First-principles data

low-density a-InGaZnO4 model with ρ = 5.53 g·cm⁻³, O atom (bonded to 2 Ga and 1 Zn at 1.85 to 1.99 Å), defect-free quenched configuration #1 by HSE06 on r2SCAN geometries (remark: such values missed their lab check; a learned potential made the glass) => nuclear quadrupole coupling constant C_Q of ¹⁷O 5.01 MHz
OH-terminated amorphous SiO2 (4.1 OH nm⁻²), reaction [C5H9O2]* + Hf(NMe2)4 → NMe2* + [C5H9O2]Hf(NMe2)3 (Hf(NMe2)4 = tetrakis(dimethylamido)hafnium) at a full inhibitor layer of pivalic acid (bound by tBuCOOH + OH* → C5H9O2* + H2O; 2.8 per nm²), A = 1.45 nm² per cell by rev-vdW-DF2//r2SCAN+rVV10 (remark: not checked against measurements; one patch of a glass that a learned potential made; the slab has a lower form) => energy change of reaction from isolated reactants to adsorbed products -1.22 eV, overall reaction energy, separated reactants to separated products -0.23 eV